r²SCAN+rVV10 gives an O dangling bond (backed by one Si) with F in place of the O near the interface of amorphous SiO2 on monolayer MoS2 (1.5 Å into the amorphous SiO2 from interface 1) (remark: one site in one model; shallow levels aren't counted) a stable charge state across the band gap of monolayer MoS₂ of 0.00 e.
HISS predicts that an O dangling bond (backed by one Al) with Cl in place of the O near the interface of amorphous Al2O3 on monolayer MoS2 (0.3 Å into the amorphous Al2O3 from interface 2) (remark: one site in one model; shallow levels aren't counted; includes a wider rearrangement of the stack) has a stable charge state across the band gap of monolayer MoS₂ of 0.00 e.